Computed values

The reaction [C2H3O2]* + Ru(PhEt)(Et-chd) → [C2H3O2]Ru(PhEt)* + Et-chd (Ru(PhEt)(Et-chd) = (1-ethyl-1,4-cyclohexadiene)(ethylbenzene)ruthenium) at a full inhibitor layer of acetic acid (bound by AcOH + OH* → C2H3O2* + H2O; 3.4 per nm²), less one molecule per cell, on a-SiO2 with an OH site density of 4.1 sites/nm² (1.45 nm² supercell) was studied in optB88-vdW//r²SCAN+rVV10 (remark: not checked against measurements; from a constrained structure, not a true saddle; one patch of a glass that a learned potential made; the products lie above the transition state; the slab has a lower form), where its ETS − E(separated reactants) equals 1.26 eV. Within optB88-vdW//r²SCAN+rVV10, the reaction O-H* + MoCl5 → O-MoCl4* + HCl at a full inhibitor layer of 3-hexyne (bound by hexyne + H* → C6H11*; 2.5 per nm²) on a-HfO2 with an OH site density of 6.7 sites/nm² (1.19 nm² supercell) (remark: not checked against measurements; an unconfirmed saddle; one patch of a glass that a learned potential made) is found to have an ETS − E(separated reactants) of -0.05 eV and a shift of the transition-state energy by the inhibitor, inhibited less uninhibited surface, each at its best site of 1.84 eV. The reaction [C4H10O3P]* + Mo(PhEt)2 → [C4H10O3P]Mo(PhEt)* + PhEt (Mo(PhEt)2 = bis(ethylbenzene)molybdenum) at a full inhibitor layer of butylphosphonic acid (bound by BuPO3H2 → PC4H10O3* + ½ H2; 5.6 per nm²) on bare TiN(100) (1.78 nm² cell) was studied in rev-vdW-DF2//r²SCAN+rVV10 (remark: not checked against measurements; from a constrained structure, not a true saddle), where its ETS − E(separated reactants) equals 8.44 eV and its energy barrier with respect to the adsorbed state equals 8.91 eV. Within optB88-vdW//r²SCAN+rVV10, the reaction Mo(CO)6 → Mo(CO)5* + CO at a full inhibitor layer of HCOOH (bound by HCOOH + OH* → CHO2* + H2O; 4.5 per nm²) on a-Al2O3 with an OH site density of 7.2 sites/nm² (1.11 nm² supercell) (remark: not checked against measurements; from a constrained structure, not a true saddle; one patch of a glass that a learned potential made; the slab has a lower form) is found to have an ETS − E(separated reactants) of 1.72 eV and an energy barrier with respect to the adsorbed state of 2.47 eV.